We ran r2SCAN on a neutral silicon-on-tungsten antisite (Si_W) (next to 2 Ge and 8 Si) in ordered WGe0.75Si1.25 in Amm2, no. 38 (24-atom host supercell) and found that its average displacement of first-nearest-neighbor atoms away from the defect site is 0.030 Å and its maximum change in position of a host atom is 0.205 Å.
When Na2MgCl4 in Pbam is calculated with TPSS (remark: doubtful: it includes the strain energy of another functional's geometry), the formation energy is -1.88 eV/atom.
When a 2D sheet of ordered ScSbSe0.25S1.25Te1.5 is calculated with r2SCAN (remark: doubtful: it includes the strain energy of another functional's geometry), the mixing enthalpy ΔH_mix with respect to Sc2Sb2Se3Te3 and Sc2Sb2S3Te3 in the same 2D structure is -4.270 meV atom⁻¹.
When Sb substituting for Mg in ilmenite-type MgSnO3 in R-3 (1 in 8) is calculated with r2SCAN, the unit-cell edge length a is 5.353 Å, the lattice constant c is 14.14 Å, the average distance from the dopant site to its 6 nearest neighbors is 2.271 Å and the atomic volume change ΔΩ/Ω0 is 3.644 %.